Crystal & Symmetry & Method & Result \\
\hline
CaSn2Te3 & P-3m1 & r2SCAN+rVV10 shifted to the HSE06 gap & refractive index at 589 nm (across c) 5.89; refractive index at 589 nm (along c) 5.55 \\
Na2Se3 & Pnma, #62 & HSE06 & calculated least direct gap 1.62 eV; calculated band gap with spin-orbit coupling 1.39 eV \\
PdIr2F9 & P321, #150 & r²SCAN & elastic constant (C11) 55.7 GPa; elastic constant (C12) 8.6 GPa; elastic constant (C13) 38.5 GPa; elastic constant (C33) 95.1 GPa; elastic constant (C44) 46.3 GPa; elastic constant (C14) -22.4 GPa \\
Rb5GdCr4O16 & P2/m, #10 & r²SCAN & net magnetic moment 0.27 μB/atom \\
Ba2MnB6O12 & R-3, #148 & r2SCAN+U & bulk over shear modulus 2.21; longitudinal sound speed 5.17 km/s; transverse sound speed 2.75 km/s; mean sound speed 3.07 km/s; Debye temperature 402 K; minimum lattice thermal conductivity 1.1 W/(m K) \\
K6H2I3Br & C2/m, #12 & r2SCAN+rVV10 & calculated least direct gap with spin-orbit coupling 4.30 eV \\
BaMgAg2Zn2 & P-3m1, #164 & r²SCAN & mean Bader basin volume (Ba) 30.2 Å³; mean Bader basin volume (Mg) 7.0 Å³; mean Bader basin volume (Ag) 28.6 Å³; mean Bader basin volume (Zn) 22.5 Å³ \\
K2NiF4-type Ca2GeO4 & - & HSE06 & calculated band gap 5.09 eV \\
YIrC & P42/mmc, #131 & r²SCAN & states at the Fermi level per eV per atom of its element (Y 4d) 0.25; states at the Fermi level per eV per atom of its element (Ir 5d) 0.61; states at the Fermi level per eV per atom of its element (C 2p) 0.20 \\
BaScPd2 & P4/mmm & r²SCAN & interband ε2 (3 eV) 7.2; interband ε2 (5 eV) 7.5 \\
CsOH & Pnma, #62 & r²SCAN & bulk over shear modulus 1.97; longitudinal sound speed 2.85 km/s; transverse sound speed 1.57 km/s; mean sound speed 1.75 km/s; Debye temperature 197 K; minimum lattice thermal conductivity 0.48 W/(m K) \\
Li4SrSb2 & R-3m & r²SCAN & formation energy -0.92 eV/atom \\